First-principles data

Calculations on an O atom (bonded to 2 In and 1 Ga; 3.41 Å from the defect) at an O vacancy holding two H (charge 0; as two H on metals; the missing O was bonded to 1 Ga and 2 Zn; nearest metals Ga at 1.8 Å, Zn at 2.0 Å, Zn at 2.8 Å, In at 2.9 Å and Ga at 3.7 Å) in low-density a-InGaZnO4 (ρ = 4.75 g/cm³) with r2SCAN (remark: such values missed their lab check; a learned potential made the glass; the sign means little, as η is near 1) yield an electric quadrupole coupling constant C_Q of the O-17 nucleus of 4.09 MHz and an electric field gradient asymmetry parameter of 0.98.

Calculations on an O atom (bonded to 2 In and 1 Zn at 1.94 to 2.13 Å) in amorphous In-Ga-Zn oxide (In:Ga:Zn = 1:1:4) (defect-free, quenched sample 4) with HSE06 on r2SCAN geometries (remark: such values missed their lab check; a learned potential made the glass) yield an electric quadrupole coupling constant C_Q of the O-17 nucleus of 4.79 MHz.

With r2SCAN, we obtain for an O atom (bonded to 2 Ga and 1 Zn; to 1 In, 1 Ga and 1 Zn without the defect; 3.68 Å from the defect) at interstitial H (charge -1; as a hydroxyl; nearest metals Ga at 2.4 Å, Ga at 2.4 Å, In at 2.6 Å, In at 2.6 Å and Ga at 3.0 Å) in a-In–Ga–Zn–O with cation ratio In:Ga:Zn = 1:3:2 (remark: such values missed their lab check; a learned potential made the glass; it may ionize in a larger cell; metals trap two of the electrons, and in HSE06 such forms are almost never as stable as charge +1; the sign means little, as η is near 1) an electric quadrupole coupling constant C_Q of the O-17 nucleus of -5.65 MHz and an electric field gradient asymmetry parameter of 0.98.

Calculations on an O atom (bonded to 3 In; 3.09 Å from the defect) at an O vacancy (charge 0; the missing O was bonded to 3 In and 1 Zn; nearest metals Zn at 1.7 Å, In at 2.1 Å, In at 2.1 Å, In at 2.6 Å and In at 3.5 Å) in a-In–Ga–Zn–O with cation ratio In:Ga:Zn = 2:1:1 with r2SCAN (remark: such values missed their lab check; a learned potential made the glass) yield an electric quadrupole coupling constant C_Q of the O-17 nucleus of 4.67 MHz and an electric field gradient asymmetry parameter of 0.22.

With LAK on r2SCAN geometries, we obtain for an O atom (bonded to 4 In; 3.28 Å from the defect) at an O vacancy holding one H (charge +1; as H on metal; the missing O was bonded to 3 In; nearest metals In at 1.6 Å, In at 2.2 Å, In at 2.4 Å, In at 3.1 Å and In at 3.8 Å) in non-crystalline In2O3 (remark: such values missed their lab check; a learned potential made the glass; includes a lasting rearrangement of the glass) an electric quadrupole coupling constant C_Q of the O-17 nucleus of -2.36 MHz.

Calculations on an O atom (bonded to 3 In; 2.94 Å from the defect) at interstitial H (charge +1; as a hydroxyl; nearest metals In at 2.6 Å, In at 2.7 Å, Ga at 2.9 Å, In at 3.0 Å and Ga at 3.1 Å) in a-In–Ga–Zn–O with cation ratio In:Ga:Zn = 3:1:2 with HSE06 on r2SCAN geometries (remark: such values missed their lab check; a learned potential made the glass) yield an electric quadrupole coupling constant C_Q of the O-17 nucleus of 4.63 MHz.

Calculations on an O atom (bonded to 3 Ga; 1.43 Å from the defect) at an O vacancy (charge +2; the missing O was bonded to 3 Ga; nearest metals Ga at 1.9 Å, Ga at 2.1 Å, Ga at 2.3 Å, Ga at 3.0 Å and Ga at 3.1 Å) in amorphous Ga2O3 with LAK on r2SCAN geometries (remark: such values missed their lab check; a learned potential made the glass; includes a lasting rearrangement of the glass) yield an electric quadrupole coupling constant C_Q of the O-17 nucleus of 5.82 MHz.

With HSE06 on r2SCAN geometries, we obtain for an O atom (bonded to 1 In and 2 Ga; 3.19 Å from the defect) at interstitial H (charge +1; as a hydroxyl; nearest metals In at 2.3 Å, In at 2.5 Å, In at 2.6 Å, Ga at 2.6 Å and In at 3.2 Å) in a-In–Ga–Zn–O with cation ratio In:Ga:Zn = 5:1:3 (remark: such values missed their lab check; a learned potential made the glass) an electric quadrupole coupling constant C_Q of the O-17 nucleus of 4.96 MHz.

With HSE06 on r2SCAN geometries, we obtain for an O atom (bonded to 1 In, 1 Ga and 1 Zn; 3.36 Å from the defect) at interstitial H (charge -1; as a hydroxyl; nearest metals Zn at 2.7 Å, Ga at 2.7 Å, Zn at 2.7 Å, In at 2.8 Å and In at 3.0 Å) in a-In–Ga–Zn–O with cation ratio In:Ga:Zn = 4:2:3 (remark: such values missed their lab check; a learned potential made the glass; metals trap two of the electrons, and in HSE06 such forms are almost never as stable as charge +1; includes a lasting rearrangement of the glass) an electric quadrupole coupling constant C_Q of the O-17 nucleus of 4.42 MHz.

Calculations on an O atom (bonded to 2 In, 1 Ga and 1 Zn at 1.81 to 2.35 Å) in a-In–Ga–Zn–O with cation ratio In:Ga:Zn = 1:1:2 (melt-quench model no. 4, without defects) with HSE06 on r2SCAN geometries (remark: such values missed their lab check; a learned potential made the glass) yield an electric quadrupole coupling constant C_Q of the O-17 nucleus of -3.79 MHz.